First-principles data

crystal & symmetry & method & result \\
\hline
Hf$_5$N$_8$Sc$_3$ & R$\bar{3}$m & r2SCAN & least plasma energy over polarisations 6.83 eV; ratio of the second-greatest to the greatest of the three principal plasma energies 1; share of sunlight that a flat surface absorbs 17 %; transmittance of daylight through a film 10 nm thick 83 %; plasmonic quality −ε1/ε2 at 633 nm 9.11; reflectance at 633 nm 94 % \\
RuO3 & P6322 & r2SCAN, with independent particles & film's extinction coefficient k at 365 nm 2.49; film's refractive index n at 365 nm 1.14 \\